Computed values

| formula | space group | system | functional | remark | result |
|---|---|---|---|---|---|
| Ni single atom + V_Se(top) in free-standing 1T-HfSe2 monolayer | - | initial adsorption site, atom arriving from below | r2SCAN+rVV10 | - | QTAIM charge of Ni -0.33 e; local magnetic moment on the Ni atom from Hirshfeld partitioning 0.00 μB; M_tot 0 μB; nearest-neighbor Ni–Se distance 2.31 angstrom; nearest-neighbor Ni–Hf distance 2.60 angstrom |
| NH3 on amorphous SiO2 with 4.1 OH/nm² | - | non-dissociative adsorption, θ = 0.69 nm⁻² | rev-vdW-DF2//r2SCAN+rVV10 | the same calculation in r2SCAN+rVV10 missed its lab check; one small patch, and a learned potential made the glass; the surface is metastable, as it has a lower form | electronic adsorption energy ΔE_ads, exothermic negative -0.89 eV |
| Si(100)(2×1)-H, one H atop each dimer atom | - | etch step (*Ge)2(*SiH)SiH + H2O2(g) → (*Ge)2SiH(OH) + *SiH(OH) (H2O2 breaking the Si-Si dimer bond; Ge in place of two of the site's Si neighbours), 1.18 nm^2 surface supercell | HSE06-D3(BJ)//r2SCAN+rVV10 | r2SCAN+rVV10 missed its lab check on barriers; a higher saddle may lie on the way; a lower path may exist; its electronic state is in doubt; other bonds change too; the etchant has already bound at the start; the saddle covers only part of the step; the saddle may be that of another motion | reverse barrier 5.98 eV |
| reaction Rh(acac)3(g) + Al(CH3)3(g) → RhAl(s) + 6 C2H4(g) + 6 CO(g) + 3 H2(g) | - | acac: acetylacetonate | rev-vdW-DF2 | this method missed its lab check, putting depositions too far uphill | electronic contribution to the reaction energy 9.77 eV; Gibbs free energy of reaction at 200 °C and 1 bar partial pressure of each gas -0.72 eV; Gibbs free energy of reaction at 300 °C and 1 bar partial pressure of each gas -2.63 eV; Gibbs free energy of reaction at 400 °C and 1 bar partial pressure of each gas -4.51 eV |
| bare Ru(0001) | - | (cyclopentadienyl)trimethoxohafnium adsorbed on a full inhibitor layer of acetylacetone (enol) (bound by Hacac → C5H7O2* + ½ H2; 2.5 per nm²), 1.57 nm² cell | r2SCAN+rVV10 | not checked against measurements | molecular adsorption energy (negative if bound) -0.91 eV |
| gaseous GeEt2Cl2 | - | name: dichlorodiethylgermane | ωB97X-D3(BJ) | - | Hirshfeld charge on Ge 0.42 e; net Hirshfeld charge on each C2H5 ligand -0.03 e; Hirshfeld net atomic charge on each chlorine -0.18 e |
| amorphous HfO2 surface bearing 6.7 OH groups per nm² | - | (cyclopentadienyl)tris(dimethylamido)hafnium adsorbed on a full inhibitor layer of pivalic acid (bound by tBuCOOH + OH* → C5H9O2* + H2O; 3.3 per nm²), less one molecule per cell,, simulation cell cross-section 1.19 nm² | transition-state theory on rev-vdW-DF2//r2SCAN+rVV10 | not checked against measurements; one patch of a glass that a learned potential made; with estimated vibrations | Arrhenius activation energy of molecular desorption at 250 °C 0.77 eV; common logarithm of k_des in s⁻¹ for the molecularly adsorbed species leaving intact at 150 °C 9.9; common logarithm of k_des in s⁻¹ for the molecularly adsorbed species leaving intact at 250 °C 11.7; common logarithm of k_des in s⁻¹ for the molecularly adsorbed species leaving intact at 350 °C 12.8 |
| H_i in a-In-Zn-O (In:Zn = 1:2) | - | 156-atom model no. 6 | HISS + transition-state theory with r2SCAN prefactors | a learned potential made the glass; the activation energy is too high, to judge by measurements; the highest saddle's energy is only estimated | Ea of defect diffusion in charge state +1, 100–400 °C 1.31 eV; log D0 (base 10, D0 in cm²/s) from the Arrhenius relation D = D0 exp(-Ea/kT), q = +1, 100 to 400 °C -0.5 |
| the reaction CH2CCHC(CH2)O* + O* → CH2C(O)CHCCH* + OH* on Mo(110) | - | - | harmonic transition-state theory on rev-vdW-DF2 | this method missed its lab check on barriers | log10 of the backward rate constant in site⁻¹ s⁻¹ at 300 °C and unit coverages 6.7 |
| near-interfacial V_O in an amorphous ZrO2/Al2O3 bilayer, both layers amorphous | - | a-Al2O3 side, 3.0 Å from interface 1, site with 3 Al nearest neighbors | HSE06 hybrid DFT | one site in one model; a metastable level; this method missed its lab check; includes rebonding | ε_vert(0→+1) − E_VBM(a-ZrO2) 2.21 eV; lattice relaxation energy following the vertical 0 → +1 transition 1.68 eV; configuration-coordinate difference ΔQ between the +1 and 0 charge states 6.8 amu^½ Å |
| N2 on Rh(111) with 9.9 preadsorbed O atoms per nm² | - | cell cross-section 1.01 nm^2 | rev-vdW-DF2 | this method missed its lab check on clean surfaces; the search may have missed a lower arrangement of the layer | adsorbate binding energy (negative = attractive) -0.13 eV |
| Ta | Im-3m | (112)[-1-11] shear test under a steady hydrostatic tensile preload of 2 GPa, otherwise free to deform, stress and strain zeroed after preloading | GGA-PBEsol | past the first instability in r2SCAN | true stress in shear at 17.5% strain 6.63 GPa; true stress in shear at 19.6% strain 6.73 GPa; true stress in shear at 21% strain 6.70 GPa; true stress in shear at 22.8% strain 6.50 GPa; true stress in shear at 24.5% strain 6.01 GPa |
| polar orthorhombic ZrO2 (No. 29) with La on 12.5% of cation sites, filling adjacent cation planes perpendicular to the b axis one after another, and compensating vacancies on 3.12% of O sites | - | free of stress, Zr28La4O62 per cell, coherent 180° polarization switching through the tetragonal (t) phase | r2SCAN+rVV10 | not checked against measurements; the tetragonal structure is distorted; the reversed state isn't stable | barrier to the t-phase 11.3 meV per formula unit |
| Cl_i in a-Ga-Zn-O (Ga:Zn = 1:1) | - | EF = E_CBM, with respect to ½Cl2, site geometry at charge -1: chloride ion, d(Cl–Zn) = 2.32 Å, d(Cl–Ga) = 2.63 Å | HSE06 hybrid DFT | a learned potential made the glass; not checked against measurements; one site in one model | E_form, charge state -1 -1.34 eV |
| m-ZrO2 | - | Zr vacancy defect, charge -3, spin 1/2, about C1 symmetry, nucleus: Zr with 7 O at 2.04 to 2.29 Å, 2.06 Å from the atom with the most spin | DD-PBE0 on HSE06 geometries | this charge is never the stable one; the sign means little, as η is near 1 | CQ(⁹¹Zr) 24.2 MHz |
| TiN(111) with a full monolayer of O at the next-layer N lattice sites and 1/3 ML H bonded to O | - | bis(cyclopentadienyl)cobalt adsorbed, simulation cell cross-section 0.93 nm² | transition-state theory on r2SCAN+rVV10 | not checked against measurements | Arrhenius activation energy of molecular desorption at 250 °C 0.81 eV; log10 of the pre-exponential for desorption of the adsorbed molecule without reaction, in s⁻¹, at 250 °C 17.7; common logarithm of k_des in s⁻¹ for the molecularly adsorbed species leaving intact at 150 °C 8.1; common logarithm of k_des in s⁻¹ for the molecularly adsorbed species leaving intact at 250 °C 10.0; common logarithm of k_des in s⁻¹ for the molecularly adsorbed species leaving intact at 350 °C 11.2; common logarithm of k_des in s⁻¹ for the molecularly adsorbed species leaving intact at 450 °C 12.1 |